Calculated properties

TiSi2 [Fddd], Hf on Si's site; optB86b-vdW on r2SCAN geometries (remark: not checked against measurements); defect formation energy of dissolved Hf, chemical potentials fixed by bulk Hf and bulk Si 1.29 eV
O-substituted GaAs (F-43m, 3.7% O occupancy on the As site, 8.1×10²⁰ cm⁻³), periodic array of neutral dopants, at the undoped r2SCAN lattice, no spin-orbit coupling; HSE06 on r2SCAN geometries (remark: not checked against measurements; its carriers are neither clearly free nor bound); computed average position of the impurity-derived gap band with respect to the valence band top 1.00 eV; computed E_bottom(in-gap impurity band) − EV 0.00 eV; computed high-energy edge of the impurity band in the forbidden gap, measured from the top of the valence band 1.45 eV; fractional occupation of the impurity band in the band gap 50 %; O-projected weight of the in-gap impurity band 7 %; degree of localisation of the in-gap impurity band on the atoms neighbouring O 35 %
H/Si(001)-(2×1), band of the Ge-H stretch of GeH2 bonded to two Si (the lower in wavenumber of 2 such; one mode per cell) at the reacting site before the step H* + H* → H2(g) (with one atom from each of two neighbouring top atoms that aren't dimerised (SiH-H and GeH-H); each site atom also has an outer H), 2.4 nm² cell; r2SCAN+rVV10 (remark: not checked against measurements; this method's intensities are noisy on Si and Ge, and weak ones by twofold or more); IR band intensity per simulation cell (electric field along the surface normal) 8.1 km/mol
α-quartz silicon dioxide, C_{Si}, net spin 1 μB at charge +1 and 0 μB at charge 0; r²SCAN; ΔQ (+1/0) 5.87 amu^½ Å; maximum atomic displacement between charge states +1 and 0 0.76 angstrom
the gas-phase reaction GeMe2(NMe2)2 → GeMe2(NMe2) + NMe2; ωB97M(2)//PBE0-D3(BJ) (remark: not checked against measurements); bond dissociation enthalpy (BDE) at 298 K 316.3 kJ/mol
intermediate in the aqueous cleavage of the Si-N bond of Si(OSi(OH)3)(OH)2-NHSiH3 (a cluster model of nitride with silica on it) by HF, 3 further explicit waters, etchant at 1 mol/L, associative path; at this point: adduct; ωB97M-V/SMD//B3LYP-D4; WBI(Si–N_leaving) 0.42; q_IAO(central Si) 1.90 e; charge of the departing N atom in the intrinsic atomic orbital basis -0.94 e; Si–F Wiberg index for the newly created bond 0.49
a-InGaO (In:Ga = 2:1), 14 non-hydroxyl O atoms (those within 4 Å of the defect) at interstitial H (charge -1; as a hydroxyl; nearest metals Ga at 2.4 Å, In at 2.6 Å, In at 2.6 Å, Ga at 2.8 Å and In at 2.9 Å); r²SCAN (remark: not checked against measurements; a learned potential made the glass; metals trap two of the electrons, and in HSE06 such forms are almost never as stable as charge +1; without the cell's charged background, about 0.2 eV higher per unit of positive charge); average initial-state O 1s core-level binding energy shift relative to the same atoms in the defect-free structure 0.10 eV
Al(111)/wz-Al0.67Sc0.33N(0001)/Al(111) heterostructure under short-circuit conditions, 8 cation planes thick, ordered alloy with zigzag chains of the rarer cation, fcc Al strained to fit the film, abrupt single-domain model, with 1 N removed and 1 O added for each outermost cation at its top interface, polarized toward the top interface; LDA on r2SCAN+rVV10 geometries (remark: the same calculation in HSE06 missed its lab check; an electrode reconstructed; carriers spilled into the film in r2SCAN+rVV10, so barriers and fields reflect a pinned band edge, not the interface); φBn at the interface where P points from the electrode into the film 0.48 eV; electron barrier height for polarization directed toward the interface -0.47 eV; hole barrier Φh at the interface with negative bound polarization charge 1.99 eV; hole Schottky barrier height with polarization pointing toward the interface 2.94 eV
p(2×1)-O/Mo(110) (0.5 ML, threefold hollow), C atom (bonded to H and 2 C; C-C 1.37 to 1.44 Å; one of 2 alike) of intact adsorbed MgCp2, coverage 0.89 per nm²; r2SCAN ΔSCF on r2SCAN+rVV10 geometries (remark: its lab check passed, but had no case like this; partly dissociated, with a bond stretched by over 18%); C 1s core-level binding energy (CLBE, Fermi-level reference, aligned to one measured peak) 284.00 eV
Si(001) 2×1 surface without co-adsorbates, reaction H* + H* → H2(g) (recombinative desorption) at neighbouring atoms of two dimers in one row (Si-H and C-H), 2.36 nm² cell; HSE06-D3(BJ)//r2SCAN+rVV10 (remark: r2SCAN+rVV10 missed its lab check on barriers; a state with two lone dangling bonds may have a lower, spin-polarized form); energy barrier 2.86 eV; reverse barrier from the adsorbed products 0.92 eV
sublimation 1/2 Al2(C2H6NO)2(Et)4(s) → AlC6H16NO(g) (C2H6NO has SMILES NCC[O-]), molecular crystal, space group P21/c, 2 formula units per primitive cell; r2SCAN-D4//rev-vdW-DF2 (remark: the same calculation in rev-vdW-DF2 missed its lab check on differences between like compounds); vibrationless sublimation energy Δ_subE at 0 K 154.8 kJ/mol; sublimation enthalpy ΔH_sub at 298 K 149.5 kJ/mol
nickel monosilicide(101) surface [Pnma, #62], outer planes as cut: Si/Si/Ni2/Ni at depths of 0.0/0.6/0.8/2.2 Å, axes: 5.2 × 3.4 × 5.6 Å; RPBE//rev-vdW-DF2 (remark: not checked against measurements); workfunction 4.86 eV; vs measured: NiSi (Pnma): work function 4.82 eV
scandium trialuminide [Pm-3m, #221], V_{Al} migration, self-diffusion, rich limits set by the pure elements or spontaneous vacancies, ignoring other compounds; PBEsol on r2SCAN geometries (remark: the same calculation in r2SCAN missed its lab check; diffusion in real samples may be far faster); activation energy for diffusion including vacancy formation in the aluminum-rich limit 2.56 eV; activation energy for diffusion including vacancy formation in the scandium-rich limit 1.93 eV
gas-phase dissociative ionization e⁻ + Et2O → CH3CH2OCH2CH2⁺ (rearranged) + H + 2 e⁻, parent molecule: diethyl ether; PBE0-D3(BJ)//ωB97X-D3(BJ); 0 K thermochemical threshold energy 10.01 eV
non-polar orthorhombic (Pbcn) HfO2 with In on 6.25% of the cation sites and Nb on 6.25% of the cation sites, stress-free, one quasi-random Hf28In2Nb2O64 cell; r2SCAN+rVV10; volume/cation 36.39 Å3
SiGe cluster model Ge(SiH3)2F-H undergoing Ge-H oxidation by aqueous HO2⁻, 3 further explicit waters, etchant at 1 mol/L, multistep oxidation; LC-ωPBE-D3(BJ)/SMD//B3LYP-D4 (remark: this method missed its lab check; ωB97M-V's barriers for Ge and SiGe are far above those from measured etch rates); ΔG‡(25 °C, largest rise from reactants or any earlier minimum) 139.2 kJ/mol; log₁₀(k_TST/s⁻¹) per bond (25 °C, [etchant] = 1 M) -11.6
vacancy-compensated Gd-doped Pca2₁ HfO2, Gd on 6.25% of cation sites and vacancies on 1.56% of O sites, (111) film at -1% biaxial strain, one quasi-random Hf30Gd2O63 cell, single domain, axis 1 the long one and 3 along the polarization as counted from fluorite; GGA-PBEsol (remark: not checked against measurements); stiffness matrix element C11 389 GPa; stiffness matrix element C22 384 GPa; stiffness matrix element C33 378 GPa; stiffness matrix element C23 132 GPa; stiffness matrix element C13 128 GPa; stiffness matrix element C12 161 GPa
CH3CH(CH3)NC(CH3)NC(CH)CH3* dissociation into CH3CH(CH3)NCCH3* and CH3C(CH)N* on the Al/Ni-terminated NiAl(110) surface; optB88-vdW//rev-vdW-DF2 (remark: not checked against measurements); reaction energy for separately adsorbed reactants and products 0.27 eV
gaseous IrF3, 10 Pa in 100 Pa of N2; unimolecular rate theory on ωB97M-V//PBE0-D3(BJ) (remark: this method missed its lab check on main-group rates); upper-limit log10 k_tot (k_tot in s⁻¹), single-step unimolecular dissociation, all channels, 100 °C -27.5; upper-limit log10 k_tot (k_tot in s⁻¹), single-step unimolecular dissociation, all channels, 200 °C -19.2; upper-limit log10 k_tot (k_tot in s⁻¹), single-step unimolecular dissociation, all channels, 300 °C -13.8; upper-limit log10 k_tot (k_tot in s⁻¹), single-step unimolecular dissociation, all channels, 400 °C -10.1
monoclinic zirconium oxide, Sr_{Zr}–H_{i}, charge -1, C1 symmetry; PBEsol at r2SCAN's lattice (remark: the structure may be metastable in r2SCAN); bond length r(H–O) in the defect centre 1.000 angstrom; H···O distance from the defect H atom to the nearest acceptor it points toward 1.739 angstrom
amorphous Al2O3 with 7.2 OH nm⁻² after the reaction O-H* + WCl5 → O-WCl4* + HCl, H2 adsorbed, 1.11 nm² cell; r2SCAN+rVV10 (remark: not checked against measurements; one patch of a glass that a learned potential made; the precursor's own reaction is doubtful; the slab has a lower form); E_ads of the molecule (negative = bound) -0.02 eV
amorphous In-Zn oxide (In:Zn = 1:1), Zn atom (bonded to 5 O; 2.77 Å from the defect) at interstitial H (charge -1; as a hydroxyl; nearest metals In at 2.3 Å, In at 2.7 Å, Zn at 2.8 Å, In at 2.8 Å and Zn at 3.0 Å); HSE06 on r2SCAN geometries (remark: such values missed their lab check; a learned potential made the glass; it may ionize in a larger cell; metals trap two of the electrons, and in HSE06 such forms are almost never as stable as charge +1; includes a lasting rearrangement of the glass); C_Q (e²qQ/h) of ⁶⁷Zn -11.2 MHz
Br–Si bond scission of SiBr* to Br* + Si* over the Si termination of tetragonal WSi2(112); optB88-vdW//rev-vdW-DF2 (remark: not checked against measurements); reaction energy for separately adsorbed reactants and products -0.50 eV
amorphous phase of Si4O5N2, one CO molecule, at one cell's bottleneck, in a ring of 6 Si, 3 N and 3 O atoms, centred 2.05 Å from the nearest atom of the undisturbed glass, closest contact O to O 2.47 Å, at the transition state; r2SCAN+rVV10 (remark: a learned potential made the glass; for the intact gas, which may also react with the glass); overall charge on the molecule by Bader partitioning -0.07 e; guest molecule bond length 1.139 angstrom; largest atomic displacement u_max (glass atoms only) 0.56 angstrom; glass deformation energy E_def 0.49 eV
unmodified copper (100), ordered monolayer of the carboxylic acid C13H26O2 (R-COOH → RCOO* + ½ H2, R = dodecyl); r2SCAN+rVV10 on rev-vdW-DF2 geometries (remark: this kind of calculation missed its lab check); SAM packing density with the lowest energy per adsorbate (3.94 vs 4.51 vs 5.26) 3.94 molecules/nm²
gaseous Hf(OEt)3⁺, singlet, cation of: triethoxohafnium; ωB97X-D3(BJ); Hirshfeld atomic charge of Hf 1.19 e; Hirshfeld charge on each ethoxo ligand -0.06 e
α-aluminum trifluoride, Mg_{Al}; HSE (remark: a lower state may be missing; the carriers may be the host's own; a charge may not be stable; a further charge may be stable; not checked against measurements); max. stable charge state q 1 e
a-InGaZnO (In:Ga:Zn = 3:2:1), In atom (neighbours O at 2.09, 2.09, 2.13, 2.13 and 2.38 Å; nearest metal Ga at 3.03 Å; 2.26 Å from the defect) at an O vacancy (charge +1; the missing O was bonded to 3 In and 1 Ga; nearest metals In at 1.9 Å, In at 2.3 Å, In at 2.5 Å, Ga at 2.8 Å and In at 3.8 Å); HSE06 on r2SCAN geometries (remark: not checked against measurements; a learned potential made the glass; it may ionize in a larger cell; this method's Ga and In couplings were 30 to 70% too small in two measured radicals; the isotropic part lacks core polarization; this form is never the stable one in HSE06); isotropic part of the ¹¹⁵In hyperfine tensor 620 MHz; principal hyperfine parameter Aii of ¹¹⁵In (smallest in magnitude) 602 MHz; second-strongest principal hyperfine coupling to the indium-115 nucleus 602 MHz; ¹¹⁵In A-tensor principal value (largest by absolute value) 656 MHz
zinc-blende indium(III) phosphide, Al_{i}; r2SCAN+rVV10 (remark: the spin is unsure; a lower state may be missing); number of unpaired electrons in the +3 charge state 0.0; number of unpaired electrons in the +2 charge state 1; number of unpaired electrons in the +1 charge state 0.0; Al local moment for q = +2 (PAW sphere) 0.14 μB
CO adsorbed on bare Ru(0001), coverage 0.99 per nm², intact; r2SCAN+rVV10; energy cost of deforming the surface to its adsorbed geometry 0.15 eV; adsorbate deformation energy 0.04 eV; interaction energy of the deformed adsorbate and surface -2.40 eV; nonlocal dispersion contribution to the adsorption energy -0.15 eV; ΔZPE_ads 0.07 eV; highest normal-mode wavenumber of the adsorbate in the harmonic approximation 2007 1/cm
MoOCl4 adsorbed on a free monolayer of MoS2, coverage 0.72 per nm², intact; r2SCAN+rVV10 (remark: the gap nearly closes, so it's sensitive to the cell and method); total Bader charge summed over the adsorbate atoms, net of nuclear charge -0.03 e; E_vac(after adsorption) − E_vac(before adsorption) 0.10 eV
a-Si2N2O with NH2, OH and NH surface densities of 1.7, 3.4 and 3.4 nm⁻², SiH4 adsorbed, 1.18 nm² cell; transition-state theory on r2SCAN+rVV10 (remark: not checked against measurements; one patch of a glass that a learned potential made; the slab has a lower form); Arrhenius Ea for molecular desorption at 250 °C 0.19 eV; log10 of the desorption prefactor of the molecularly adsorbed species in s⁻¹ at 250 °C 14.3; base-10 logarithm of the rate constant for desorption of the intact molecule in s⁻¹ at 150 °C 12.1; base-10 logarithm of the rate constant for desorption of the intact molecule in s⁻¹ at 250 °C 12.5; base-10 logarithm of the rate constant for desorption of the intact molecule in s⁻¹ at 350 °C 12.8; base-10 logarithm of the rate constant for desorption of the intact molecule in s⁻¹ at 450 °C 13.0